First-principles data

Formula & Symmetry & Functional & Softest optical mode frequency at q = 0 (negative if unstable) [cm^-1] \\
\hline
HgPb₅SSe₅ & R3, rhombohedral & PET-MAD-S 1.6 (machine-learned potential) & -31.20 \\
WCu5 & Amm2 & PET-OMat-S (machine-learned potential) & 57.45 \\